Within PBEsol, calcite-type iron carbonate (nonmagnetic calculation) (remark: doubtful) is found to have an energy relative to the ferromagnetic start of 495.0 meV per Fe atom.